Simulation summary

1. Ruddlesden-Popper Sr4Ti3O10 with 2 Ti replaced by Zr per 2 formula units, lowest arrangement found, stress-free, space group P21/c, the ideal Ruddlesden-Popper cell's axes a ≤ b, single domain at 0 K and fixed strain: PBEsol (remark: the same calculation in r2SCAN+rVV10 missed its lab check; the Ruddlesden-Popper cell can't hold tilts that may lower it; functionals disagree over twofold along one direction) directionally averaged static relative permittivity εr 62.4, εa(0) 79.4, b-axis static k value 79.4, εc(0) 28.3
2. RuO2 (P42/mnm), P migration by the interstitial mechanism, in the fastest direction, within the (001) plane, under 1 bar each of PH3 and H2, as if the solution stayed dilute and no compound formed: PBEsol + harmonic transition-state theory on rescaled r2SCAN geometries and vibrations (remark: not checked against measurements; run without spin, though r2SCAN would give the crystal moments; one saddle of the network is mostly a move of host atoms, with an assumed prefactor; a lower path may have been missed) log10 permeability in atoms/(m·s) at 100 °C -5.8
3. monoclinic ZrO2(-111) hydroxylated to 4.5 bridging OH/nm², reaction O-H* + Si2Cl6 → O-Si(SiCl3)Cl2* + HCl (first ligand exchange; SiCl3 = trichlorosilyl), 1.33 nm² cell: rev-vdW-DF2//r2SCAN+rVV10 (remark: not checked against measurements; includes a rearrangement of the surface) reactant adsorption energy (negative if bound) -2.19 eV
4. InGaZnO4 (P2/m), interstitial N, Ga and Zn ordered in rows, charge 0, spin 1/2, about Cs symmetry, nucleus: Ga with 1 N at 1.91 Å and 4 O at 1.93 to 1.94 Å, 1.91 Å from the atom with the most spin: PBEsol on HSE06 geometries nuclear quadrupole coupling constant (NQCC) of gallium-69 -34.2 MHz, atomic spin population (Voronoi partitioning) 0.003 electrons
5. Mo (Im-3m), free-standing 1.18 nm thick (111) film, 13 atomic layers, with 5.8 F atoms/nm² adsorbed in an ordered layer on the top face: PBEsol on rescaled r2SCAN geometries (remark: this method missed its lab check on elements' work functions) WF (avg. of top and bottom faces) 4.32 eV
6. Ge(110) with H termination away from the reaction site, reaction AsH2* + H* → AsH* + H2(g) (elimination from an adsorbed fragment; the group's H leaves with the other site's H) at two bonded surface atoms (Ge-AsH2 and Ge-H), 1.36 nm² cell: transition-state theory on RPBE//r2SCAN+rVV10 (remark: not checked against measurements) log10 of the rate constant in s⁻¹ at 300 °C 1.0, log10 of the rate constant in s⁻¹ at 400 °C 2.9, log10 of the rate constant in s⁻¹ at 500 °C 4.4
7. Ge_2O≡Ge dangling bond near the Ge(001)/GeO2 interface, 0.9 Å into the Ge from interface 1, total charge 0, reaction: Ge• + NH3 → Ge-NH2 + H: HSE06 (remark: one path at one site in one model; the dangling bond's spin starts on another atom; the bonds that change differ from those named; the released atom ends up bonded, not free; not checked against measurements) EIS relative to neutral DB + NH3(g) -0.57 eV, apparent activation energy relative to the separated neutral dangling bond and gas-phase NH3 1.22 eV, relative energy of the final state (zero: separated neutral dangling bond and NH3 gas molecule) 0.96 eV
8. monoclinic HfO2 (P21/c), C on O's site next to Ta on Hf's site, charge 0, spin 1/2, on the O site with 4 Hf at a mean 2.20 Å, about C1 symmetry: DD-PBE0 on HSE06 geometries (remark: this charge is never the stable one) net unpaired spin on all carbon atoms combined 0.69 electrons, net unpaired spin on all hafnium atoms combined 0.11 electrons, net unpaired spin on all oxygen atoms combined 0.21 electrons, net unpaired spin on all tantalum atoms combined -0.01 electrons
9. amorphous HfO2 on amorphous SiO2, Hf atom (bonded to 1 H at 2.03 Å and 6 O at 2.05 to 2.19 Å; bonded to the added H; 3.5 Å into the amorphous HfO2 from the interface) at interstitial H (charge -1; 5.2 Å into the amorphous HfO2 from the interface) in a stack: r2SCAN ΔSCF on HSE06 geometries (remark: atoms' shifts narrowly missed their lab check; one small model of the interface; includes a wider rearrangement of the stack; the frozen core made Hf's shifts 21% too large in test molecules) Hf 4f BE shift (reference: mean peak position inside the amorphous HfO2, defect absent) -0.40 eV
10. niobium(IV) carbide (Fm-3m), Ti diffusion by exchange with a vacancy, on Nb's site, paired with a vacancy of Nb: r2SCAN QTAIM (Bader) net atomic charge of Ti at the saddle point 1.69 e, magnetic moment of Ti at the transition state 0 μB, relaxation volume ΔV_rel at the transition state 2.5 Å3, shortest Ti-C interatomic distance at the saddle point 2.10 Å, shortest Ti-Nb interatomic distance at the saddle point 2.63 Å
11. isolated TiO2(101) slab of 6 cation layers cleaved from bulk anatase (I41/amd), 2×1 cell, bare, doped with 1 Ba for Ti and 1 O vacancy per 39 Å² cell, dopants in the outermost cation layer: r2SCAN+rVV10 (remark: this method missed its lab check) segregation energy of barium relative to its mid-film position, negative means favorable -1.687 eV per Ba
12. bulk MnCl2 (R-3m), etch reaction MnCl2(s) + 2 HI(g) → MnI2(g) + 2 HCl(g): ωB97M-V//r2SCAN+rVV10 (remark: only r2SCAN+rVV10 has a lab check's verdict) overall ΔE per removed atom 2.20 eV
13. Mg at the (11-23)[1-100] symmetric tilt boundary in hexagonal close-packed Ru, substituting for Ru, 3.63 solute atoms per nm²: PBEsol + Landauer transport (remark: the same calculation in r2SCAN missed its lab check on pure metals' clean boundaries; may not be converged) ΔγGB (specific resistance change from the clean GB) 0.064 fΩ m², resistance–area product (RA) 0.711 fΩ m², electron reflection coefficient R (mean) 55.2 %, Landauer–Büttiker conductance per unit area 0.7760 ×10¹⁵ S/m²
14. uncovered, distorted (100) face of TaN in its cubic phase, surface Ta atom (bonded to 5 N, and to Cl of the adsorbate; 0.6 Å below the adsorbate-free surface's top heavy atom; one of 3 alike) beside intact adsorbed SiCl4, coverage 0.65 per nm²: r2SCAN ΔSCF on r2SCAN+rVV10 geometries (remark: its lab check passed, but had no case like this; the thin slab distorts; the surface is metastable, as it has a lower form; partly dissociated, with a bond stretched by over 18%; the slab is probably too thin, so it may be 0.4 eV off; its calibration, in a metal, may not carry over; at best metastable, as a reacted form is lower) Ta 4f7/2 core-level binding energy relative to EF (calibrated against one experimental peak) 23.90 eV
15. LaCl3(10-10) slab, reaction La(NH2)3* → La vacancy + La(NH2)3(g) at a top La atom (originally bonded to 8 Cl), 1.96 nm² cell: ωB97M-V//r2SCAN+rVV10 (remark: not checked against measurements; a state may be metastable) ΔE_des of the etch product 5.56 eV
16. In-Zn-O in the amorphous phase (In:Zn at. ratio 1:5), In atom (bonded to 5 O at 2.07 to 2.26 Å), defect-free, quenched sample 6: HSE06 on r2SCAN geometries (remark: such values missed their lab check, which had only other elements; a learned potential made the glass) C_Q(¹¹⁵In) -163 MHz